When wurtzite GaN with 8.33% Y on the cation sublattice ((0001) epitaxial film, 0% biaxial strain, alloy modeled by one Ga44Y4N48 SQS) is calculated with DFT-PBEsol (remark: not checked against measurements), the longitudinal sound speed along c at open circuit is 7.36 km/s.
When wurtzite GaN with Zn on 4.17% of the cation sites and Nb on 2.08% of the cation sites (stress-free, one quasi-random Ga45Zn2NbN48 cell) is calculated with r2SCAN+rVV10 (remark: not checked against measurements), the longitudinal sound speed along c at open circuit is 7.99 km/s.
We ran r2SCAN+rVV10 on wurtzite GaN with 33.3% La on the cation sublattice ((0001) epitaxial film, -2% biaxial strain, alloy modeled by one Ga32La16N48 SQS) (remark: not checked against measurements) and found that its longitudinal sound speed along c at open circuit is 5.91 km/s.
We ran DFT (LDA) on wurtzite AlN with Ga on 8.33% of the cation sites and Lu on 8.33% of the cation sites (stress-free, one quasi-random Al40Ga4Lu4N48 cell) and found that its longitudinal sound speed along c at open circuit is 9.01 km/s.